First-principles data

2H-moly disulfide, W$_{\mathrm{Mo}}$-O$_{\mathrm{S}}$, 2H phase, at the experimental lattice parameters, q = 0 by r²SCAN (remark: such values missed their lab check, which had only other elements) => initial-state chemical shift of the S 2p binding energy with respect to the defect-free host, averaged over 2 atoms located 3.9 Å from the center of the defect 0.06 eV, initial-state ΔBE(Mo 3d) vs. defect-free crystal (single atom at r = 4.0 Å from defect center) 0.00 eV, initial-state chemical shift of the S 2p binding energy with respect to the defect-free host, averaged over 2 atoms located 4.0 Å from the center of the defect -0.03 eV, initial-state chemical shift of the S 2p binding energy with respect to the defect-free host, averaged over 2 atoms located 4.5 Å from the center of the defect 0.05 eV